cubic cesium hexaiodohafnate (Cs2HfI6) [Fm-3m, cubic], +1% biaxial strain in the (110) plane; PBE0@PBE; calculated band gap 3.95 eV
tetragonal RbAgO [I4/mmm, tetragonal]; PBE0@PBE; calculated band gap 3.72 eV